| formula | space group | method | energy of mixing from MgAl2C2 and CaAl2C2 in the P-3m1 structure [meV/atom] |
|---|---|---|---|
| CaMg$_{2}$Al$_{6}$C$_{6}$ | #162 | r2SCAN+D4 | 21.05 |